Simulation summary

## amorphous In-Zn oxide (In:Zn = 5:1), O atom (neighbours In at 2.05 Å (which has 4 O), In at 2.07 Å (5 O), In at 2.11 Å (5 O); 2.75 Å from the defect) at an O vacancy (charge 0; the missing O was bonded to 3 In; nearest metals In at 1.9 Å, In at 2.5 Å, In at 2.5 Å, In at 3.1 Å and In at 3.3 Å)
r2SCAN with half a core hole results
remark: such values missed their lab check; a learned potential made the glass; it may ionize in a larger cell
shift in the O K-edge absorption threshold with respect to the same atom without the defect: -0.45 eV
O K-edge absorption centroid shift relative to the same atom without the defect: 0.01 eV

## amorphous gallium-zinc oxide (1:1 Ga:Zn), O atom (neighbours Ga at 1.83 Å (which has 4 O), Zn at 1.94 Å (4 O), Zn at 2.01 Å (5 O); 1.5 Å from the defect) at an O vacancy (charge +2; the missing O was bonded to 4 Zn; nearest metals Zn at 1.8 Å, Zn at 2.1 Å, Zn at 2.4 Å, Zn at 2.5 Å and Ga at 3.0 Å)
LAK with a full core hole on r2SCAN geometries results
remark: such values missed their lab check; a learned potential made the glass
shift in the O K-edge absorption threshold with respect to the same atom without the defect: 0.13 eV
O K-edge absorption centroid shift relative to the same atom without the defect: 0.23 eV

## amorphous multicomponent oxide with In, Ga and Zn cations in a mole ratio of 2:3:1, O atom (neighbours Ga at 1.80 Å (which has 5 O), In at 2.03 Å (6 O), In at 2.11 Å (6 O); 3.92 Å from the defect) at an O vacancy (charge 0; the missing O was bonded to 1 In, 1 Ga and 2 Zn; nearest metals Ga at 1.3 Å, Zn at 1.8 Å, Zn at 1.9 Å, In at 2.4 Å and In at 3.3 Å)
r2SCAN with a full core hole results
remark: such values missed their lab check; a learned potential made the glass
shift in the O K-edge absorption threshold with respect to the same atom without the defect: -0.26 eV
O K-edge absorption centroid shift relative to the same atom without the defect: -0.30 eV

## amorphous multicomponent oxide with In, Ga and Zn cations in a mole ratio of 2:1:3, O atom (neighbours Zn at 1.94 Å (which has 3 O), Zn at 1.97 Å (3 O), Zn at 2.01 Å (4 O), Zn at 2.06 Å (4 O); 3.24 Å from the defect) at an O vacancy (charge 0; the missing O was bonded to 2 In and 2 Zn; nearest metals In at 1.3 Å, Zn at 2.1 Å, In at 2.4 Å, Zn at 3.1 Å and Zn at 3.1 Å)
r2SCAN with a full core hole results
remark: such values missed their lab check; a learned potential made the glass
shift in the O K-edge absorption threshold with respect to the same atom without the defect: -0.23 eV
O K-edge absorption centroid shift relative to the same atom without the defect: 0.12 eV

## amorphous In2O3, O atom (neighbours In at 2.00 Å (which has 4 O), In at 2.13 Å (6 O), In at 2.14 Å (6 O); 2.74 Å from the defect) at an O vacancy (charge +2; the missing O was bonded to 4 In; nearest metals In at 2.3 Å, In at 2.5 Å, In at 2.5 Å, In at 2.7 Å and In at 3.7 Å)
r2SCAN with half a core hole results
remark: such values missed their lab check; a learned potential made the glass
shift in the O K-edge absorption threshold with respect to the same atom without the defect: -0.42 eV
O K-edge absorption centroid shift relative to the same atom without the defect: 0.03 eV

## amorphous multicomponent oxide with In, Ga and Zn cations in a mole ratio of 5:1:3, O atom (neighbours Zn at 1.92 Å (which has 4 O), Zn at 2.06 Å (4 O), In at 2.13 Å (5 O), In at 2.37 Å (6 O); 2.03 Å from the defect) at an O vacancy (charge +2; the missing O was bonded to 1 In and 3 Zn; nearest metals Zn at 2.2 Å, In at 2.2 Å, Zn at 2.3 Å, Zn at 2.3 Å and In at 2.8 Å)
LAK with a full core hole on r2SCAN geometries results
remark: such values missed their lab check; a learned potential made the glass
shift in the O K-edge absorption threshold with respect to the same atom without the defect: 0.40 eV
O K-edge absorption centroid shift relative to the same atom without the defect: 0.24 eV

## amorphous multicomponent oxide with In, Ga and Zn cations in a mole ratio of 5:1:6, O atom (of a hydroxyl; neighbours In at 2.23 Å (which has 6 O), In at 2.30 Å (6 O), In at 2.48 Å (6 O); H at 0.974 Å; 0.97 Å from the defect) at interstitial H (charge +1; as a hydroxyl; nearest metals In at 2.6 Å, Zn at 2.7 Å, In at 2.8 Å, In at 2.8 Å and Ga at 2.9 Å)
r2SCAN with half a core hole results
remark: such values missed their lab check; a learned potential made the glass
shift in the O K-edge absorption threshold with respect to the same atom without the defect: 2.13 eV
O K-edge absorption centroid shift relative to the same atom without the defect: 1.43 eV

## amorphous gallium-zinc oxide (1:5 Ga:Zn), O atom (neighbours Ga at 1.77 Å (which has 3 O), Zn at 1.96 Å (4 O), Zn at 2.02 Å (4 O); 1.86 Å from the defect) at an O vacancy (charge +2; the missing O was bonded to 1 Ga and 2 Zn; nearest metals Zn at 2.0 Å, Ga at 2.0 Å, Zn at 2.5 Å, Zn at 3.2 Å and Ga at 3.2 Å)
LAK with a full core hole on r2SCAN geometries results
remark: such values missed their lab check; a learned potential made the glass
shift in the O K-edge absorption threshold with respect to the same atom without the defect: -1.24 eV
O K-edge absorption centroid shift relative to the same atom without the defect: 0.22 eV

## amorphous gallium-zinc oxide (5:1 Ga:Zn), O atom (neighbours Ga at 1.80 Å (which has 4 O), Ga at 1.82 Å (5 O), Zn at 2.09 Å (5 O); 3.04 Å from the defect) at an O vacancy (charge +2; the missing O was bonded to 3 Ga; nearest metals Ga at 2.6 Å, Ga at 2.7 Å, Ga at 2.8 Å, Ga at 3.0 Å and Ga at 3.4 Å)
r2SCAN with half a core hole results
remark: such values missed their lab check; a learned potential made the glass
shift in the O K-edge absorption threshold with respect to the same atom without the defect: -0.27 eV
O K-edge absorption centroid shift relative to the same atom without the defect: 0.32 eV

## amorphous InGaZnO4 quenched at 270 K/ps, O atom (of a hydroxyl; neighbours In at 2.15 Å (which has 5 O), In at 2.19 Å (6 O); H at 0.972 Å; 0.97 Å from the defect) at interstitial H (charge +1; as a hydroxyl; nearest metals Zn at 2.6 Å, In at 2.6 Å, In at 2.7 Å, Ga at 3.4 Å and Ga at 3.4 Å)
r2SCAN with half a core hole results
remark: such values missed their lab check; a learned potential made the glass
shift in the O K-edge absorption threshold with respect to the same atom without the defect: 2.61 eV
O K-edge absorption centroid shift relative to the same atom without the defect: 1.39 eV

## amorphous In-Ga-Zn oxide (In:Ga:Zn = 1:1:2), O atom (of a hydroxyl; neighbours Ga at 1.90 Å (which has 4 O), Zn at 2.07 Å (5 O); H at 0.978 Å; 0.98 Å from the defect) at interstitial H (charge +1; as a hydroxyl; nearest metals Ga at 2.4 Å, Zn at 2.6 Å, Zn at 2.8 Å, Ga at 2.8 Å and In at 3.0 Å)
LAK with a full core hole on r2SCAN geometries results
remark: such values missed their lab check; a learned potential made the glass
shift in the O K-edge absorption threshold with respect to the same atom without the defect: 2.32 eV
O K-edge absorption centroid shift relative to the same atom without the defect: 0.81 eV

## amorphous indium-gallium oxide (1:1 In:Ga), O atom (of a hydroxyl; neighbours Ga at 1.87 Å (which has 4 O), Ga at 1.88 Å (4 O); H at 1.014 Å; 1.01 Å from the defect) at interstitial H (charge +1; as a hydroxyl; nearest metals Ga at 2.3 Å, Ga at 2.4 Å, Ga at 2.7 Å, Ga at 2.8 Å and In at 2.9 Å)
r2SCAN with half a core hole results
remark: such values missed their lab check; a learned potential made the glass
shift in the O K-edge absorption threshold with respect to the same atom without the defect: 2.71 eV
O K-edge absorption centroid shift relative to the same atom without the defect: 1.76 eV

## amorphous indium-gallium oxide (1:2 In:Ga), O atom (neighbours Ga at 1.94 Å (which has 5 O), In at 2.20 Å (6 O), In at 2.22 Å (5 O), In at 2.46 Å (5 O); 1.55 Å from the defect) at an O vacancy (charge 0; the missing O was bonded to 2 In and 1 Ga; nearest metals Ga at 1.6 Å, In at 1.7 Å, In at 2.7 Å, In at 2.9 Å and Ga at 3.4 Å)
r2SCAN with half a core hole results
remark: such values missed their lab check; a learned potential made the glass
shift in the O K-edge absorption threshold with respect to the same atom without the defect: -0.91 eV
O K-edge absorption centroid shift relative to the same atom without the defect: -0.81 eV

## amorphous multicomponent oxide with In, Ga and Zn cations in a mole ratio of 3:2:1, O atom (neighbours Ga at 1.88 Å (which has 4 O), Ga at 1.93 Å (4 O), In at 2.13 Å (6 O); 1.45 Å from the defect) at an O vacancy (charge +2; the missing O was bonded to 1 In and 2 Ga; nearest metals Ga at 1.7 Å, In at 2.3 Å, Ga at 2.9 Å, Ga at 3.0 Å and In at 3.5 Å)
r2SCAN with half a core hole results
remark: such values missed their lab check; a learned potential made the glass
shift in the O K-edge absorption threshold with respect to the same atom without the defect: -0.19 eV
O K-edge absorption centroid shift relative to the same atom without the defect: -0.39 eV

## amorphous indium-zinc oxide (2:1 In:Zn), O atom (neighbours In at 2.14 Å (which has 5 O), In at 2.19 Å (5 O), In at 2.31 Å (4 O), In at 2.54 Å (6 O); 2.1 Å from the defect) at an O vacancy (charge 0; the missing O was bonded to 3 In; nearest metals In at 1.9 Å, In at 2.0 Å, In at 2.5 Å, Zn at 3.0 Å and Zn at 3.1 Å)
r2SCAN with half a core hole results
remark: such values missed their lab check; a learned potential made the glass
shift in the O K-edge absorption threshold with respect to the same atom without the defect: -0.30 eV
O K-edge absorption centroid shift relative to the same atom without the defect: -0.06 eV

## amorphous multicomponent oxide with In, Ga and Zn cations in a mole ratio of 3:1:1, O atom (of a hydroxyl; neighbours In at 2.17 Å (which has 5 O), In at 2.37 Å (6 O), In at 2.55 Å (6 O); H at 0.993 Å; 0.99 Å from the defect) at interstitial H (charge +1; as a hydroxyl; nearest metals In at 2.4 Å, Zn at 2.6 Å, In at 2.6 Å, In at 2.9 Å and Ga at 3.0 Å)
r2SCAN with half a core hole results
remark: such values missed their lab check; a learned potential made the glass
shift in the O K-edge absorption threshold with respect to the same atom without the defect: 1.89 eV
O K-edge absorption centroid shift relative to the same atom without the defect: 1.85 eV

## amorphous multicomponent oxide with In, Ga and Zn cations in a mole ratio of 4:2:3, O atom (neighbours Ga at 1.91 Å (which has 4 O), Zn at 2.03 Å (4 O), In at 2.11 Å (4 O), In at 2.22 Å (5 O); 2.43 Å from the defect) at an O vacancy (charge +2; the missing O was bonded to 2 In, 1 Ga and 1 Zn; nearest metals In at 2.0 Å, Zn at 2.3 Å, Ga at 2.3 Å, In at 2.7 Å and In at 3.4 Å)
r2SCAN with a full core hole results
remark: such values missed their lab check; a learned potential made the glass; the structure isn't a minimum in HSE06
shift in the O K-edge absorption threshold with respect to the same atom without the defect: 0.41 eV
O K-edge absorption centroid shift relative to the same atom without the defect: 0.12 eV

## amorphous indium-zinc oxide (1:5 In:Zn), O atom (of a hydroxyl; neighbours Zn at 1.97 Å (which has 4 O), Zn at 2.01 Å (4 O), Zn at 2.02 Å (4 O); H at 1.032 Å; 1.03 Å from the defect) at interstitial H (charge +1; as a hydroxyl; nearest metals Zn at 2.3 Å, Zn at 2.3 Å, Zn at 2.6 Å, Zn at 2.6 Å and Zn at 2.7 Å)
LAK with a full core hole on r2SCAN geometries results
remark: such values missed their lab check; a learned potential made the glass
shift in the O K-edge absorption threshold with respect to the same atom without the defect: 2.13 eV
O K-edge absorption centroid shift relative to the same atom without the defect: 1.49 eV

## amorphous multicomponent oxide with In, Ga and Zn cations in a mole ratio of 1:3:2, O atom (neighbours Ga at 1.91 Å (which has 4 O), Zn at 1.96 Å (4 O), Zn at 2.11 Å (4 O), In at 2.20 Å (5 O); 2.18 Å from the defect) at an O vacancy (charge +2; the missing O was bonded to 3 Ga and 1 Zn; nearest metals Ga at 2.1 Å, Ga at 2.3 Å, Ga at 2.3 Å, Zn at 2.4 Å and Ga at 3.0 Å)
LAK with a full core hole on r2SCAN geometries results
remark: such values missed their lab check; a learned potential made the glass
shift in the O K-edge absorption threshold with respect to the same atom without the defect: 0.03 eV
O K-edge absorption centroid shift relative to the same atom without the defect: -0.24 eV

## amorphous indium-gallium oxide (2:1 In:Ga), O atom (neighbours Ga at 1.90 Å (which has 5 O), Ga at 1.99 Å (4 O), In at 2.13 Å (6 O), In at 2.43 Å (6 O); 2.79 Å from the defect) at an O vacancy (charge +2; the missing O was bonded to 1 In and 2 Ga; nearest metals Ga at 2.3 Å, Ga at 2.4 Å, In at 2.4 Å, Ga at 3.1 Å and Ga at 3.1 Å)
r2SCAN with half a core hole results
remark: such values missed their lab check; a learned potential made the glass; the structure isn't a minimum in HSE06; includes a lasting rearrangement of the glass
shift in the O K-edge absorption threshold with respect to the same atom without the defect: -0.37 eV
O K-edge absorption centroid shift relative to the same atom without the defect: -0.06 eV

## amorphous multicomponent oxide with In, Ga and Zn cations in a mole ratio of 3:1:2, O atom (neighbours In at 2.08 Å (which has 5 O), In at 2.11 Å (4 O), In at 2.15 Å (5 O); 2.4 Å from the defect) at an O vacancy (charge 0; the missing O was bonded to 4 In; nearest metals In at 1.7 Å, In at 2.1 Å, In at 2.2 Å, In at 2.4 Å and Ga at 3.4 Å)
r2SCAN with half a core hole results
remark: such values missed their lab check; a learned potential made the glass; includes a lasting rearrangement of the glass
shift in the O K-edge absorption threshold with respect to the same atom without the defect: -1.55 eV
O K-edge absorption centroid shift relative to the same atom without the defect: -0.28 eV

## amorphous multicomponent oxide with In, Ga and Zn cations in a mole ratio of 1:4:1, O atom (neighbours Ga at 1.85 Å (which has 4 O), Ga at 1.90 Å (5 O), In at 2.12 Å (6 O); 3.77 Å from the defect) at an O vacancy (charge +2; the missing O was bonded to 2 Ga and 1 Zn; nearest metals Zn at 2.0 Å, Ga at 2.4 Å, Ga at 3.0 Å, Zn at 3.5 Å and In at 3.6 Å)
r2SCAN with half a core hole results
remark: such values missed their lab check; a learned potential made the glass
shift in the O K-edge absorption threshold with respect to the same atom without the defect: -0.67 eV
O K-edge absorption centroid shift relative to the same atom without the defect: 0.93 eV

## amorphous multicomponent oxide with In, Ga and Zn cations in a mole ratio of 2:2:1, O atom (of a hydroxyl; neighbours Ga at 1.86 Å (which has 4 O), In at 2.09 Å (6 O); H at 1.034 Å; 1.03 Å from the defect) at interstitial H (charge +1; as a hydroxyl; nearest metals Ga at 2.5 Å, Ga at 2.5 Å, In at 2.6 Å, Ga at 2.7 Å and In at 3.1 Å)
LAK with a full core hole on r2SCAN geometries results
remark: such values missed their lab check; a learned potential made the glass
shift in the O K-edge absorption threshold with respect to the same atom without the defect: 1.54 eV
O K-edge absorption centroid shift relative to the same atom without the defect: 1.15 eV

## amorphous indium-gallium oxide (1:5 In:Ga), O atom (of a hydroxyl; neighbours Ga at 2.07 Å (which has 5 O), In at 2.24 Å (6 O), In at 2.26 Å (6 O); H at 0.978 Å; 0.98 Å from the defect) at interstitial H (charge +1; as a hydroxyl; nearest metals In at 2.4 Å, Ga at 2.5 Å, In at 2.6 Å, Ga at 3.0 Å and Ga at 3.4 Å)
r2SCAN with a full core hole results
remark: such values missed their lab check; a learned potential made the glass
shift in the O K-edge absorption threshold with respect to the same atom without the defect: 1.79 eV
O K-edge absorption centroid shift relative to the same atom without the defect: 0.76 eV

## amorphous gallium-zinc oxide (2:1 Ga:Zn), O atom (neighbours Ga at 1.85 Å (which has 4 O), Ga at 1.92 Å (4 O), Zn at 1.95 Å (3 O); 1.98 Å from the defect) at an O vacancy (charge +2; the missing O was bonded to 2 Ga and 1 Zn; nearest metals Ga at 2.3 Å, Zn at 2.3 Å, Ga at 2.4 Å, Ga at 3.1 Å and Ga at 3.4 Å)
LAK with a full core hole on r2SCAN geometries results
remark: such values missed their lab check; a learned potential made the glass
shift in the O K-edge absorption threshold with respect to the same atom without the defect: 0.15 eV
O K-edge absorption centroid shift relative to the same atom without the defect: -0.23 eV

## amorphous indium-gallium oxide (3:1 In:Ga), O atom (of a hydroxyl; neighbours Ga at 2.05 Å (which has 6 O), In at 2.15 Å (6 O); H at 0.973 Å; 0.97 Å from the defect) at interstitial H (charge +1; as a hydroxyl; nearest metals Ga at 2.2 Å, In at 2.6 Å, In at 3.0 Å, Ga at 3.1 Å and In at 3.2 Å)
LAK with a full core hole on r2SCAN geometries results
remark: such values missed their lab check; a learned potential made the glass
shift in the O K-edge absorption threshold with respect to the same atom without the defect: 2.23 eV
O K-edge absorption centroid shift relative to the same atom without the defect: 0.98 eV

## amorphous multicomponent oxide with In, Ga and Zn cations in a mole ratio of 1:3:6, O atom (of a hydroxyl; neighbours Ga at 1.86 Å (which has 4 O), Zn at 1.97 Å (4 O); H at 1.018 Å; 1.02 Å from the defect) at interstitial H (charge +1; as a hydroxyl; nearest metals Ga at 2.2 Å, Zn at 2.3 Å, Zn at 2.3 Å, Zn at 2.7 Å and Zn at 2.8 Å)
r2SCAN with a full core hole results
remark: such values missed their lab check; a learned potential made the glass; includes a lasting rearrangement of the glass
shift in the O K-edge absorption threshold with respect to the same atom without the defect: 1.45 eV
O K-edge absorption centroid shift relative to the same atom without the defect: 1.10 eV

## amorphous indium-zinc oxide (1:2 In:Zn), O atom (neighbours Zn at 1.99 Å (which has 4 O), Zn at 2.01 Å (4 O), Zn at 2.05 Å (4 O), In at 2.17 Å (5 O); 2.59 Å from the defect) at an O vacancy (charge +2; the missing O was bonded to 1 In and 3 Zn; nearest metals Zn at 1.9 Å, Zn at 2.3 Å, In at 2.3 Å, Zn at 2.6 Å and Zn at 2.9 Å)
LAK with a full core hole on r2SCAN geometries results
remark: such values missed their lab check; a learned potential made the glass
shift in the O K-edge absorption threshold with respect to the same atom without the defect: 0.04 eV
O K-edge absorption centroid shift relative to the same atom without the defect: -0.32 eV

## amorphous multicomponent oxide with In, Ga and Zn cations in a mole ratio of 10:1:1, O atom (of a hydroxyl; neighbours In at 2.14 Å (which has 5 O), In at 2.20 Å (6 O); H at 0.977 Å; 0.98 Å from the defect) at interstitial H (charge +1; as a hydroxyl; nearest metals In at 2.6 Å, Ga at 2.7 Å, In at 2.7 Å, In at 3.3 Å and In at 3.4 Å)
LAK with a full core hole on r2SCAN geometries results
remark: such values missed their lab check; a learned potential made the glass; includes a lasting rearrangement of the glass
shift in the O K-edge absorption threshold with respect to the same atom without the defect: 1.43 eV
O K-edge absorption centroid shift relative to the same atom without the defect: 0.74 eV